According to r²SCAN, orthorhombic HfCuAl2 [Cmcm] has an abs. cross section per particle volume (small sphere in water, 400–700 nm) of 13 μm²/μm³ and an abs. cross section per particle volume (small sphere in water, 700–1350 nm) of 5.4 μm²/μm³.

According to r²SCAN, tetragonal ZrNiPd2 [P4/mmm] has an abs. cross section per particle volume (small sphere in water, 400–700 nm) of 7.5 μm²/μm³ and an abs. cross section per particle volume (small sphere in water, 700–1350 nm) of 1.4 μm²/μm³.

According to r²SCAN, VCoNiGa [I-4m2] has an abs. cross section per particle volume (small sphere in water, 400–700 nm) of 7.9 μm²/μm³ and an abs. cross section per particle volume (small sphere in water, 700–1350 nm) of 2.9 μm²/μm³.

According to r²SCAN, Ti5Rh6Cu [Immm] has an abs. cross section per particle volume (small sphere in water, 400–700 nm) of 8.3 μm²/μm³ and an abs. cross section per particle volume (small sphere in water, 700–1350 nm) of 4.5 μm²/μm³.

According to r²SCAN, orthorhombic NiRu2Al3 [Cmmm] has an abs. cross section per particle volume (small sphere in water, 400–700 nm) of 18 μm²/μm³ and an abs. cross section per particle volume (small sphere in water, 700–1350 nm) of 7.4 μm²/μm³.

At the r²SCAN level, tetragonal ZrSiS [P4/nmm] shows an abs. cross section per particle volume (small sphere in water, 400–700 nm) of 12 μm²/μm³ and an abs. cross section per particle volume (small sphere in water, 700–1350 nm) of 5.9 μm²/μm³.

According to r²SCAN, hexagonal HfAuZn [P63/mmc] has an abs. cross section per particle volume (small sphere in water, 400–700 nm) of 15 μm²/μm³ and an abs. cross section per particle volume (small sphere in water, 700–1350 nm) of 7.4 μm²/μm³.

At the r²SCAN level, tetragonal Zr6AlSn [P4/mmm] shows an abs. cross section per particle volume (small sphere in water, 400–700 nm) of 14 μm²/μm³ and an abs. cross section per particle volume (small sphere in water, 700–1350 nm) of 4.5 μm²/μm³.

According to r²SCAN, LaMg2PtGa [I4mm] has an abs. cross section per particle volume (small sphere in water, 400–700 nm) of 24 μm²/μm³ and an abs. cross section per particle volume (small sphere in water, 700–1350 nm) of 5.2 μm²/μm³.

According to r²SCAN, monoclinic Pt3Ag5 [C2/m] has an abs. cross section per particle volume (small sphere in water, 400–700 nm) of 20 μm²/μm³ and an abs. cross section per particle volume (small sphere in water, 700–1350 nm) of 3.6 μm²/μm³.

According to r²SCAN, tetragonal ErTi2Ga4 [I4/mmm] has an abs. cross section per particle volume (small sphere in water, 400–700 nm) of 14 μm²/μm³ and an abs. cross section per particle volume (small sphere in water, 700–1350 nm) of 5.5 μm²/μm³.

According to r²SCAN, TiGeAs [P4/nmm] has an abs. cross section per particle volume (small sphere in water, 400–700 nm) of 7.1 μm²/μm³ and an abs. cross section per particle volume (small sphere in water, 700–1350 nm) of 5.5 μm²/μm³.

At the r²SCAN level, tetragonal Mg5AuZn4 [P4/mmm] shows an abs. cross section per particle volume (small sphere in water, 400–700 nm) of 7.8 μm²/μm³ and an abs. cross section per particle volume (small sphere in water, 700–1350 nm) of 1.1 μm²/μm³.

At the r²SCAN level, tetragonal Ba3ScIn4 [P4/mmm] shows an abs. cross section per particle volume (small sphere in water, 400–700 nm) of 26 μm²/μm³ and an abs. cross section per particle volume (small sphere in water, 700–1350 nm) of 6.6 μm²/μm³.

At the r²SCAN level, orthorhombic TiTa2NbB4 [Pmm2] shows an abs. cross section per particle volume (small sphere in water, 400–700 nm) of 13 μm²/μm³ and an abs. cross section per particle volume (small sphere in water, 700–1350 nm) of 4.7 μm²/μm³.

At the r²SCAN level, monoclinic FePS [P2/m] shows an abs. cross section per particle volume (small sphere in water, 400–700 nm) of 6.3 μm²/μm³ and an abs. cross section per particle volume (small sphere in water, 700–1350 nm) of 2.0 μm²/μm³.